Simulation summary

r2SCAN meta-GGA gives CaAl2Se4 (I-4, tetragonal) (remark: doubtful: two programs disagree under PBEsol) a hole mass (harmonic mean over directions) of 1.064 m_e.
DFT-LDA predicts that PbCd2S2Se (Cmc21) has a hole mass (harmonic mean over directions) of 1.029 m_e.
GGA-PBEsol gives CsRb3C4N4 (Fmm2, orthorhombic) (remark: doubtful) a hole mass (harmonic mean over directions) of 2.478 m_e.
AM05 gives Ba2SrCaSe4 (P2/m, monoclinic) a hole mass (harmonic mean over directions) of 0.463 m_e.
r²SCAN+D4 gives BiSb3Te4Br4 (Cm) a hole mass (harmonic mean over directions) of 0.802 m_e.
GGA-PBEsol gives sodium tetrathiotantalate (Na3TaS4) (P-43m, cubic) (remark: doubtful) a hole mass (harmonic mean over directions) of 4.311 m_e.
r2SCAN meta-GGA predicts that MgSbAs (I2_12_12_1, orthorhombic) has a hole mass (harmonic mean over directions) of 0.314 m_e, a highest zone-centre vibration of the computed cell of 269.7 cm⁻¹ and an energy of mixing from MgAs2 and MgSb2 in the I4122 structure of -1.622 meV/atom.
r²SCAN+rVV10 predicts that PbCd3Se4 (Cm, monoclinic) has a hole mass (harmonic mean over directions) of 0.683 m_e.
GGA-PBEsol gives Al2In2P3Sb (Pmm2, orthorhombic) (remark: doubtful) a hole mass (harmonic mean over directions) of 0.349 m_e.
AM05 gives CsTaTeO6 (P312, trigonal) a hole mass (harmonic mean over directions) of 1.905 m_e.
r2SCAN meta-GGA predicts that LiNbIrTl (F-43m, cubic) has a hole mass (harmonic mean over directions) of 0.288 m_e.
r²SCAN+D3(BJ)-ATM predicts that CsKNb2O6 (R3m) (remark: doubtful) has a hole mass (harmonic mean over directions) of 1.937 m_e.
MS-PBEl predicts that Cd4Bi6O13 (Amm2, orthorhombic) has a hole mass (harmonic mean over directions) of 1.516 m_e.
r2SCAN meta-GGA gives BaGa2S2Te2 (Cccm, orthorhombic) (remark: doubtful) a hole mass (harmonic mean over directions) of 0.654 m_e.
rev-vdW-DF2 gives Ba4BiSbO8 (Cmmm, orthorhombic) a hole mass (harmonic mean over directions) of 1.088 m_e.
PBEsol+D3(BJ) gives Mg2CdZnTe4 (R3m, rhombohedral) a hole mass (harmonic mean over directions) of 0.288 m_e.